Computed values

Formula; Space group; Case; Theory; Result
TmMg3; Pm-3m; constrained to the TmIn3 lattice; GGA-PBEsol; calculated bandgap 0.0 eV
PbGe3O8; C2/m; under uniaxial strain of -1.6% in the [010] direction; HSE06@PBE; calculated min. direct gap 2.256 eV
Sr2TiPbO6; R-3; -; GW (G0W0 from r2SCAN); calculated min. direct gap 3.267 eV
Sn5C4O; R-3m; -; optB88-vdW; density of states within about 0.2 eV of the Fermi energy 0.197 states/eV per atom